formula, space group, case, method, remark, result
Ga6NP2As3, No. 6, "In atom occupying a Ga lattice site (site 6 of 6), 1/12 substitution", PBEsol, -, substitutional energy 0.74 eV
hexagonal-diamond germanium, -, "Se substitutional, 1/48 substitution", HSE06, -, theoretical gap between the highest occupied and lowest unoccupied levels 0.000 eV
AlSc4Y2N7, No. 166, "neutral vacant Y site, calculated in a cell of 42 atoms", AM05, doubtful, total spin moment per cell 0.002 μ_B; largest on-site spin moment 0.001 μ_B
Al3In2P4Sb, No. 160, "(11-20) slab, t_film = 8.2 Å", sX-LDA, -, theoretical minimum direct band gap 1.629 eV
Zn9Mg2Sr, No. 12, -, r²SCAN, -, unit-cell parameter a 9.193 Å; unit-cell edge length b 5.308 Å; c 8.918 Å
MnPbBr4, No. 10, "two-dimensional crystal, 3L", HISS, -, net spin moment 0.83 μB/atom
Ti7Co3, P63mc, "neutral Ti vacancy (site 3 of 3), 40-atom cell", PBEsol, -, N(E) within ~0.4 eV of E_F 1.248 states/eV per atom
Ga22Li2Ge3, No. 1, middle pair, PBEsol, doubtful, N(E) within ~0.4 eV of E_F 0.326 states/eV per atom